one-shot HSE06 on r2SCAN+rVV10 orbitals and geometries gives an unsupported (110) nanosheet comprising 8 cationic layers of orthorhombic Pca21-Hf0.5Zr0.5O2 (polar axis c, Hf and Zr in alternate planes, with 1 H2O taken up on each face per 37 Å² cell) (remark: not checked against measurements; sensitive to the arrangement of H; the k-mesh can miss a band edge) an electron affinity (from the bulk band edge, mean of both faces) of 1.35 eV.

HSE06 on r2SCAN+rVV10 geometries gives an unsupported (101) nanosheet comprising 8 cationic layers of orthorhombic Pca21-HfO2 (polar axis c, with 1 × (F⁻ added on the positive face and H⁺ added on the negative face) per 36 Å² cell) (remark: not checked against measurements; sensitive to the arrangement of H; the k-mesh can miss a band edge) an electron affinity (from the bulk band edge, polarization's positive face) of 1.74 eV and an electron affinity (from the bulk band edge, polarization's negative face) of 0.74 eV.

HSE06 on r2SCAN+rVV10 geometries gives an unsupported (010) nanosheet comprising 6 cationic layers of orthorhombic Pca21-ZrO2 (polar axis c, at -1.5% biaxial strain, bare) (remark: not checked against measurements; the k-mesh can miss a band edge) an electron affinity (from the bulk band edge, mean of both faces) of 2.68 eV.